Calculated properties

Q: What does PET-MAD-S 1.6 (machine-learned potential) give for orthorhombic LiCuZnHfS<sub>4</sub> [P222, #16]?
A: The volume is 20.4 Å³/atom.

Q: What does PET-OMat-S (machine-learned potential) give for hexagonal intermetallic U<sub>2</sub>Nb [P6/mmm, #191]?
A: The volume is 19.3 Å³/atom.

Q: What does DFT-PBEsol give for Ni5Cu [P-6m2]?
A: The volume is 10.5 Å³/atom.

Q: What does DFT-r2SCAN give for orthorhombic Ag<sub>2</sub>GeO<sub>3</sub> [Imm2, #44]?
A: The volume is 14.2 Å³/atom.